| compound | space group | case | functional | atomic volume [Å³ per atom] |
|---|---|---|---|---|
| CaMgNi4 | F-43m | - | DFT-PBEsol | 13.7 |
| rhombohedral LiIrPb2O6 | R3 | - | DFT-HSE06 | 12.4 |
| Nb5Mo | P4/mmm | - | DFT-r2SCAN | 17.5 |
| Ti3SbO2 | P-3m1 | at 3 GPa | LDA+U | 12.2 |
| monoclinic HgAsP | C2 | -2.4% [010] uniaxial strain | DFT-PBEsol | 21.1 |
| cubic Ru7Co | Fm-3m | (001)-plane biaxial strain: -0.8% | HSE12 | 12.7 |
| WFeNi6 | P4/mmm | at 2.5 GPa | DFT-PBEsol | 11.0 |
| trigonal ZrTiWTe6 | P-31c | - | rev-vdW-DF2 | 26.8 |